amorphous indium-zinc oxide (2:1 In:Zn), O atom (bonded to 3 In and 1 Zn at 1.94 to 2.33 Å), defect-free, quenched sample 3 | HSE06 on r²SCAN geometries (remark: such values missed their lab check; a learned potential made the glass; the sign means little, as η is near 1) | ¹⁷O quadrupole coupling C_Q (eQV_zz/h): 2.29 MHz
Si (space group Fd-3m, No. 227), argon interstitial at the 30° Shockley partial, Burgers vector 1/6⟨112⟩, line along ⟨110⟩, glide plane (111), core structure: glide set, with its core atoms paired along the line, one defect per 15.4 Å of line | r2SCAN | nearest-neighbor distance of Ar in bulk, q = 0: 2.55 Å | Löwdin charge of Ar in the bulk, charge state 0: 0.30 e | relaxation volume Ω_rel in the bulk for charge state 0: 25.0 Å3
cubic diamond (C), substitutional Ge impurity next to a C interstitial, charge -1, Cs symmetry, atom: the defect's C, with 3 C as neighbours | r2SCAN (remark: the defect has a further local mode, which wasn't calculated) | largest wavenumber from the one-atom partial Hessian (rest of the lattice frozen): 1475 1/cm | middle principal Einstein frequency of the atom with the rest of the lattice held fixed: 1306 1/cm | lowest vibrational wavenumber from the single-atom partial Hessian (all other atoms frozen): 571 1/cm
reaction Ir(EtCp)(chd)* → Ir(cyclo[CH2CHCHCHCHCH])(EtCp)* + H* on Ir(111) precovered with 5.6 CO per nm², 1.61 nm² cell, chd: 1,3-cyclohexadiene | rev-vdW-DF2 | d_TS(C-H), breaking bond: 1.52 Å | ν_imag of the transition state (magnitude, slab frozen): 546 1/cm | total net Bader charge of the adsorbed species in the TS geometry: 0.68 e | change in forward activation energy on including zero-point energy: -0.14 eV
the reaction SiCl2CH2CHCH2* → SiClCH2CHCH2* + Cl* on Ni/Si-terminated NiSi(010) (axes b < a < c) | optB88-vdW//rev-vdW-DF2 (remark: the same calculation in rev-vdW-DF2 missed its lab check) | barrier height from the adsorbed reactant to the transition state: 0.31 eV
dissociation AlO* → Al* + O* on Al/Ru-terminated RuAl(110) | harmonic transition-state theory on optB88-vdW//rev-vdW-DF2 (remark: the same calculation in rev-vdW-DF2 missed its lab check on barriers) | 200 °C forward rate constant, log10(k/s⁻¹): 10.4 | 300 °C forward rate constant, log10(k/s⁻¹): 10.8 | 400 °C forward rate constant, log10(k/s⁻¹): 11.1 | log10 of the reverse rate constant in s⁻¹ at 300 °C, per site at unit coverages: 10.8
polar orthorhombic Hf0.5Zr0.5O2 (space group 29) with cation-site Mg at 6.25% and compensating O vacancies on 3.12% of the O sublattice, clamped to the polar phase's (001) plane at +2% biaxial strain, in its own lowest orientation, one quasi-random Hf15Zr15Mg2O62 cell | PBEsol (remark: not checked against measurements) | ΔE relative to the polar Pca2_1 film: -13.6 meV per formula unit
the aqueous cleavage of the Si-O bond of SiF-O at a corner of the prism Si6O9, on the edge between its two triangles, whose other corners bear H (a cluster model of SiO2) by acid hydrolysis with H3O⁺, 3 further explicit waters, etchant at 1 mol/L, associative path | LC-ωPBE-D3(BJ)/SMD//B3LYP-D4 (remark: this method missed its lab check; probably too high, as the hydronium must stay beside the bond) | Gibbs free energy of the reactant complex relative to the separated reactants at 25 °C: 37.3 kJ/mol | G(TS1) − G(separated reactants) for Si–O formation at 25 °C: 75.6 kJ/mol | Gibbs free energy of the first intermediate (adduct) relative to the separated reactants at 25 °C: 69.4 kJ/mol | relative free energy of TS2 at 25 °C (Si-O bond formation, separated reactants taken as zero): 93.3 kJ/mol | free energy of intermediate 2 (an adduct) with respect to the isolated reactants at 25 °C: 86.4 kJ/mol | Gibbs energy ΔG at 25 °C of the third intermediate (an adduct) referenced to infinitely separated reactants: 96.8 kJ/mol
alpha-Al2O3, Ta interstitial, net spin 2 μB at charge +1 and 1 μB at charge 0 | DD-r²SCAN + one-dimensional multiphonon theory with HSE06 coupling (remark: from an extrapolated curve; other routes probably dominate; such values missed their lab check badly, and real capture can be far faster) | direct NMP electron capture cross section, 300 K, charge state +1: 4.7e-16 cm²
extra H₂O molecule, whole or dissociated into two OH groups, in amorphous In-Ga oxide (In:Ga = 3:1), at a site beside a void where it rests at charge 0 as two hydroxyls, with O bonded to Ga at 2.17 Å, In at 2.21 Å, In at 2.29 Å, and O bonded to In at 2.16 Å, In at 2.19 Å, In at 2.35 Å | HISS (remark: a learned potential made the glass; not checked against measurements, and a related check on crystals missed; one site in one model) | energy of the hydroxyl pair with respect to the undissociated molecule: -1.08 eV
bare Rh(111), C atom (bonded to H and 2 C, and to Rh of the surface; one of 6 alike) of intact adsorbed CoCp2, coverage 1.01 per nm² | PBEsol ΔSCF on r²SCAN+rVV10 geometries (remark: its lab check passed, but had no case like this; partly dissociated, with a bond stretched by over 18%; includes a rearrangement of the slab) | C 1s core-level binding energy relative to E_F (calibrated against one experimental peak): 284.31 eV
gaseous Cr(CO)4(NH3), name: amminetetracarbonylchromium | r²SCAN-D4//ωB97X-D3(BJ) (remark: not checked against measurements; the double hybrid and the other functionals disagree) | first vertical ionization energy: 7.59 eV
α-quartz SiO2(0001) with 9.7 F per nm², after replacing 0.7 O per nm² by 2 F each, 1.44 nm² cell | r²SCAN+rVV10 | ΔE_vac vs. the unmodified surface (referenced to the potential deep in the slab): 0.01 eV
*Si2H6 → *SiH3SiH2 + *H on Ru(10-15) predosed with silicon to 5.9 atoms nm⁻², 1.35 nm² cell | RPBE//rev-vdW-DF2 | transition-state energy referenced to the vapor-phase reactant: -2.14 eV
amorphous InGaZnO4 slab bearing 6.9 OH per square nanometer of surface, band of the antisymmetric deformation of CH3 bonded to Sn (4 modes per cell) at the reacting site after the step O-SnMe3* + H2O → O-SnMe2(OH)* + CH4 (earlier: SnMe4 binds at O-H and loses Me as CH4), 1.2 nm² cell | r²SCAN+rVV10 (remark: not checked against measurements; one small patch, and a learned potential made the glass; the product may have lower forms) | IR intensity per cell with the field normal to the surface: 2.8 km/mol
O-vacancy–2H complex near the interface of a Si4O5N2 overlayer on Si(001), 0.6 Å into the Si from interface 2 | r2SCAN (remark: one site in one model; a metastable level in HSE06; the same calculation in HSE06 missed its lab check) | thermodynamic charge-state transition energy (+2/+1) from the top of the silicon valence band: 0.27 eV
monoclinic ZrO2 (space group P21/c), Al on Zr's site next to interstitial H, charge -1, spin 1/2, about C1 symmetry, nucleus: Zr with 7 O at 2.03 to 2.31 Å, 3.92 Å from the atom with the most spin | PBEsol on HSE06 geometries (remark: this charge is never the stable one) | spin-up minus spin-down electron count in the atom's Voronoi cell: 0.039 electrons
Be-doped monoclinic ZrO2 (P21/c) with Be on 3.12% of cation sites and charge-compensating vacancies on 1.56% of O sites, clamped to the polar phase's (001) plane at +2% biaxial strain, in its own lowest orientation, one quasi-random Zr31BeO63 cell | r²SCAN+rVV10 | mean bond length around Be: 1.571 Å
gaseous Cr(CO)4(CNMe), name: tetracarbonyl(methyl isocyanide)chromium | PBE0-D3(BJ)//ωB97X-D3(BJ) (remark: the double hybrid and the other functionals disagree) | first vertical ionization energy: 7.31 eV
SiO2-covered Si(001) (model #3), O atom (bonded to 2 Si at 1.62 to 1.64 Å with an angle of 144°; 4.1 Å from the defect's centre; 0.6 Å into the amorphous SiO2 from the interface) at a Si vacancy with added H (charge 0; spin moment 1 μB; 3.0 Å into the Si from the interface) in a stack | PBEsol ΔSCF on HSE06 geometries (remark: atoms' shifts narrowly missed their lab check; one small model of the interface; the mean of any spin-split line; atoms move off their sites) | O 1s core-level shift relative to the same atom in the defect-free structure: 0.02 eV
rocksalt MgO with 1 substitutional Ti_Mg and 1 V_Mg per 16 f.u., lowest arrangement found, stress-free, space group I4/mmm, pseudocubic axes a ≤ b ≤ c | LDA (remark: the same calculation in r2SCAN+rVV10 missed its lab check) | soft-mode frequency ω_s in the a direction: 243 1/cm | soft-mode wavenumber along b: 243 1/cm | soft-mode frequency (E ∥ c): 330 1/cm | proportion of the ionic dielectric response along a arising from the soft phonon: 0.19 | soft-mode fraction of the ionic dielectric constant along b: 0.19 | soft-mode fraction of the ionic dielectric constant along c: 0.32
shorted metal-insulator-metal capacitor with VN(001) electrodes and a wurtzite Al0.67Sc0.33N(0001) dielectric, 8 cation planes thick, ordered alloy with zigzag chains of the rarer cation, rock-salt VN strained to fit the film, abrupt single-domain model, planes counted from the interface that the polarization points away from | r²SCAN+rVV10 (remark: not checked against measurements) | out-of-plane polar cation–anion displacement in cation layer 1: 0.45 Å | out-of-plane polar cation–anion displacement in cation layer 2: 0.47 Å | out-of-plane polar cation–anion displacement in cation layer 3: 0.47 Å | out-of-plane polar cation–anion displacement in cation layer 4: 0.47 Å | out-of-plane polar cation–anion displacement in cation layer 5: 0.47 Å | out-of-plane polar cation–anion displacement in cation layer 6: 0.46 Å
amorphous oxide with a metal composition of In:Ga:Zn = 2:1:1, In atom (bonded to 5 O; to 6 O without the defect; 3.19 Å from the defect) at interstitial H (charge +1; as a hydroxyl; nearest metals Zn at 2.6 Å, In at 2.7 Å, In at 3.0 Å, In at 3.0 Å and In at 3.0 Å) | r2SCAN (remark: such values missed their lab check, which had only other elements; a learned potential made the glass; includes a lasting rearrangement of the glass) | ¹¹⁵In quadrupolar coupling constant C_Q: 260 MHz | quadrupole asymmetry parameter η: 0.85
monoclinic HfO2 (space group P21/c), Lu on Hf's site next to W on Hf's site, charge -1, spin 1, about C1 symmetry, nucleus: Hf with 7 O at 2.04 to 2.24 Å, 3.41 Å from the atom with the most spin | HSE06 (remark: hardly checked against measurements for such a metal; the isotropic part lacks core polarization) | Hf-177 isotropic HFCC: 8.34 MHz | dipolar ¹⁷⁷Hf hyperfine coupling constant T (A∥ = a_iso + 2T): 0.26 MHz
surface reaction SiH3N(CH3)2* → SiH2N(CH3)2* + H* on silicon-terminated CoSi2(111) precovered with 3.6 N(CH3)2/nm², 1.12 nm² cell | rev-vdW-DF2 | d_TS(Si-H), breaking bond: 1.97 Å | ν_imag of the transition state (magnitude, slab frozen): 515 1/cm | total net Bader charge of the adsorbed species in the TS geometry: -0.37 e | change in forward activation energy on including zero-point energy: -0.06 eV
β-Ga2O3 (C2/m) with Re on 4.17% of the Ga sites (1.6×10²¹ cm⁻³), periodic array of neutral dopants, site beside 6 O, at the undoped r2SCAN lattice, site symmetry m, no spin-orbit coupling | TASK on r²SCAN geometries (remark: not checked against measurements; dopant states pin the Fermi level, so the carrier count is an estimate) | Ω_cell × rms electron–dopant matrix element M_kk′ for k and k′ 0.67 Å⁻¹ apart at 1.21 eV from the band edge: 52 eV Å³
P42/nmc tetragonal HfO2 containing 6.25% barium and 12.5% tantalum on the metal sites, stress-free, one quasi-random Hf26Ta4Ba2O64 cell | r²SCAN+rVV10 (remark: the tetragonal cell is distorted, and is tetragonal only on average) | Q_Bader(Ta), mean: 3.02 e | Q_Bader(Hf), mean: 2.73 e | Q_Bader(Ba), mean: 1.55 e | Q_Bader(O), mean: -1.35 e
Re (space group P6_3/mmc, No. 194), C hopping between interstitial positions, in the slowest direction, along [001] | RPBE + harmonic transition-state theory on rescaled r²SCAN geometries and vibrations (remark: the same calculation in r2SCAN missed its lab check on diffusivities) | log10 diffusivity (m²/s, T = 100 °C): -42.1 | log10 diffusivity (m²/s, T = 400 °C): -25.9 | log10 diffusivity (m²/s, T = 800 °C): -18.4 | Arrhenius activation energy E_a of diffusion at 400 °C: 2.69 eV | base-10 logarithm of the Arrhenius prefactor for diffusion in m²/s at 400 °C: -5.8
MoSi2 (space group I4/mmm), cleavage through a sheet of Ti on Mo sites in the (001) plane, C11b structure, 2.44 Ti per nm² or 1 per 4 primitive cells of the plane, neutral cell, cut between atomic planes 1.33 Å apart, with Si outermost on both sides | RPBE on rescaled r²SCAN geometries (remark: not checked against measurements) | change in rigid work of separation per Ti atom relative to the pure crystal: -0.44 eV | rigid-block cohesive strength estimated at the separation of maximum traction in r2SCAN: 30.8 GPa | relative change in cohesive strength vs. the pure crystal (estimated at the r2SCAN peak-stress separation): -4.4 %
macedonite (PbTiO3), O-site Se, on the 1b site with 1 Ti neighbours at a mean 1.76 Å | r2SCAN | selenium Bader net charge at a total defect charge of +6: 1.42 e | selenium Bader net charge at a total defect charge of +1: -0.68 e | selenium Bader net charge at a total defect charge of 0: -0.94 e
HCN* dissociation to CH* + N* over N-precovered (12.1 nm⁻²), Si-terminated tetragonal WSi2(112), 1.24 nm² cell | rev-vdW-DF2 (remark: not checked against measurements; the surface itself rearranges; the layer rearranges into a lower form than its reference; the layer rearranges into a higher form than its reference, and a lower one may exist; the layer has a lower arrangement that the search missed; may include a further rebuilding of the surface) | reaction energy E_rxn, non-interacting separate adsorbates: -0.38 eV
a shorted capacitor of tetragonal (P4mm) BaTiO3 (001) on SrO-ended SrRuO3(001) and under TiN(001), 17 cation planes thick, ending in TiO2, cubic perovskite SrRuO3 and rock-salt TiN strained to fit the film, abrupt single-domain model, polarized away from the top interface | RPBE on r²SCAN+rVV10 geometries (remark: not checked against measurements; the top electrode is strained by up to 6.1%; sensitive to the k-mesh; sensitive to spin; a band edge is near the Fermi level in r2SCAN+rVV10, so carriers may spill into the film) | out-of-plane electric field in the film (negative when opposite to the polarization): -0.1 MV/cm